Computed values

- trigonal C1 N2 O2 Y2 (space group P-3m1, #164), element: C, hole: whole: r²SCAN, with a whole hole first inflection of the C K edge with a whole hole 287.6 eV, first peak of the C K edge with a whole hole 288.0 eV, cross-section at the first peak of the C K edge with a whole hole 14.092 Mb, tallest peak of the C K edge with a whole hole 288.0 eV